* adsorbed CHF3 on the hydroxylated (001) surface of monoclinic HfO2, with 7.6 bridging OH groups per nm², adsorbed without dissociation, 0.95/nm²: r²SCAN+rVV10 (remark: not checked against measurements) adsorption energy (negative if bound) -0.50 eV
* B2H6 on chlorinated rutile TiO2(110) (2.6 terminal Cl and 2.6 bridging Cl per nm²), adsorbed without dissociation, 0.87/nm²: rev-vdW-DF2//r²SCAN+rVV10 (remark: not checked against measurements; depends on the slab's thickness; at best metastable, as a reacted form is lower in r2SCAN+rVV10) adsorption energy (negative if bound) -0.58 eV
* RhCl3(ads) on (Al,Rh)-terminated RhAl(110) with C2H5(ads) already present at 4.9 nm⁻², slab area 1.01 × 10⁻¹⁴ cm² per cell: rev-vdW-DF2 (remark: this method missed its lab check on clean surfaces) adsorption energy (negative if bound) -3.36 eV
* adsorbed O2 on chd-precovered (1.2 nm⁻²) Ru(10-15), 1.69 nm² cell, chd: 1,3-cyclohexadiene: RPBE//rev-vdW-DF2 (remark: the same calculation in rev-vdW-DF2 missed its lab check on clean surfaces; an adsorbed state may be short-lived; it may split as it lands) adsorption energy (negative if bound) -1.92 eV